With PBEsol, we obtain for CsCl-type ErZn (uniaxially strained by +2% along [110], zero transverse strain) a mean distance to the nearest neighbour of 3.037 Å, a shortest distance from Er to its first shell of neighbours of 3.037 Å and a longest distance from Er to its first shell of neighbours of 3.077 Å.
With PBEsol, we obtain for Cd2Hg2ZnSe5 (space group Imm2) (lattice parameters set to Cd2Hg2ZnS5 values) a mean distance to the nearest neighbour of 2.473 Å and a mean distance from the Se site to its 4 nearest neighbours of 2.494 Å.
With PBEsol, we obtain for an atomically thin sheet of GeSc2Te4 a mean distance to the nearest neighbour of 2.823 Å, a height between the outermost atoms of 10.72 Å, a lattice constant a of 4.021 Å and a mean distance from the Sc site to its 6 nearest neighbours of 2.897 Å.
With PBEsol, we obtain for BeSe (space group F-43m) (lattice parameters set to BeS values) a mean distance to the nearest neighbour of 2.096 Å and a mean distance from the Se site to its 4 nearest neighbours of 2.096 Å.
Calculations on an atomically thin sheet of SnSe with PBE yield a mean distance to the nearest neighbour of 2.740 Å, a height between the outermost atoms of 1.560 Å, a lattice constant a of 3.902 Å and a mean distance from the Sn site to its 3 nearest neighbours of 2.740 Å.
With r2SCAN, we obtain for Pd2Ge (space group P6_3/mmc) (lattice parameters set to Pd2Si values) a mean distance to the nearest neighbour of 2.532 Å and a mean distance from the Ge site to its 3 nearest neighbours of 2.403 Å.
With LDA, we obtain for NaAg2AsS4 (space group I-42m) (on the lattice of NaAg2SbS4) a mean distance to the nearest neighbour of 2.368 Å and a mean distance from the As site to its 4 nearest neighbours of 2.218 Å.
With PBEsol, we obtain for TiV3O6 (space group R3) (+1% biaxial strain parallel to (0001), zero out-of-plane strain) a mean distance to the nearest neighbour of 1.963 Å, a shortest distance from Ti to its first shell of neighbours of 1.949 Å and a longest distance from Ti to its first shell of neighbours of 2.065 Å.
Calculations on AgCu2Ni (space group F-43m) (lattice parameters set to AgCu2Al values) with PBE yield a mean distance to the nearest neighbour of 2.638 Å and a mean distance from the Ni site to its 8 nearest neighbours of 2.638 Å.
With PBE, we obtain for VMoN2 (space group P3m1) (lattice parameters set to NbMoN2 values) a mean distance to the nearest neighbour of 2.178 Å and a mean distance from the V site to its 6 nearest neighbours of 2.180 Å.
Calculations on YTl3 (space group Pm-3m) (lattice parameters set to YIn3 values) with PBEsol yield a mean distance to the nearest neighbour of 3.229 Å and a mean distance from the Tl site to its 12 nearest neighbours of 3.229 Å.
With PBEsol, we obtain for CdCO3 (space group R-3c) (lattice parameters set to MgCO3 values) a mean distance to the nearest neighbour of 1.435 Å and a mean distance from the Cd site to its 6 nearest neighbours of 2.112 Å.
With r2SCAN, we obtain for CeCdCuO4 (space group I4mm) (uniaxially strained by +1.5% along [110], zero transverse strain) a mean distance to the nearest neighbour of 2.131 Å, a shortest distance from Cu to its first shell of neighbours of 1.956 Å and a longest distance from Cu to its first shell of neighbours of 1.956 Å.
Calculations on PtPd2NiGe4 (space group Pm) (-1.5% uniaxial strain along [100], other dimensions held) with PBE yield a mean distance to the nearest neighbour of 2.460 Å, a shortest distance from Pt to its first shell of neighbours of 2.479 Å and a longest distance from Pt to its first shell of neighbours of 2.996 Å.
Calculations on HfSiC2 (space group R3m) (lattice parameters set to TiSiC2 values) with PBE yield a mean distance to the nearest neighbour of 1.902 Å and a mean distance from the Hf site to its 4 nearest neighbours of 2.068 Å.
Calculations on ordered Zr0.5Hf0.5Si (space group Pmmn) (lattice parameters set to ZrTiSi2 values) with PBE yield a mean distance to the nearest neighbour of 2.639 Å and a mean distance from the Hf site to its 6 nearest neighbours of 2.693 Å.
With PBEsol, we obtain for RuCoNi2Ge4 (space group Pm) (+3% biaxial strain parallel to (001), zero out-of-plane strain) a mean distance to the nearest neighbour of 2.384 Å, a shortest distance from Ge to its first shell of neighbours of 2.309 Å and a longest distance from Ge to its first shell of neighbours of 2.903 Å.
With rev-vdW-DF2, we obtain for an atomically thin sheet of GeSb2Se2Te2 (ε_biax = +3.6% in plane) a mean distance to the nearest neighbour of 2.907 Å, a height between the outermost atoms of 10.47 Å, a shortest distance from Se to its first shell of neighbours of 2.711 Å and a longest distance from Se to its first shell of neighbours of 2.859 Å.
With PBE, we obtain for an atomically thin sheet of Ga2Se2Te a mean distance to the nearest neighbour of 2.642 Å, a height between the outermost atoms of 6.421 Å, a lattice constant a of 3.789 Å and a mean distance from the Ga site to its 6 nearest neighbours of 2.720 Å.
With PBEsol, we obtain for TaVO5 (space group Cm) (uniaxially strained by +4.5% along [100], zero transverse strain) a mean distance to the nearest neighbour of 1.811 Å, a shortest distance from Ta to its first shell of neighbours of 1.899 Å and a longest distance from Ta to its first shell of neighbours of 2.159 Å.
With PBEsol, we obtain for ordered Sn0.25Si0.75 (space group R3m) (lattice parameters set to GeSi3 values) a mean distance to the nearest neighbour of 2.340 Å and a mean distance from the Sn site to its 4 nearest neighbours of 2.451 Å.
Calculations on Mg3PAs (space group Cmme) (uniaxially strained by +2.4% along [001], zero transverse strain) with PBEsol yield a mean distance to the nearest neighbour of 2.626 Å, a shortest distance from Mg to its first shell of neighbours of 2.603 Å and a longest distance from Mg to its first shell of neighbours of 2.701 Å.
With PBEsol, we obtain for MnFeNi2 (space group I-4m2) (+1.5% uniaxial strain along [100], other dimensions held) (remark: not the ground state) a mean distance to the nearest neighbour of 2.429 Å, a shortest distance from Mn to its first shell of neighbours of 2.426 Å and a longest distance from Mn to its first shell of neighbours of 2.474 Å.
Calculations on Zn2AsBr (space group P3m1) (+3% biaxial strain parallel to (11-20), zero out-of-plane strain) with LDA yield a mean distance to the nearest neighbour of 2.422 Å, a shortest distance from Br to its first shell of neighbours of 2.629 Å and a longest distance from Br to its first shell of neighbours of 3.152 Å.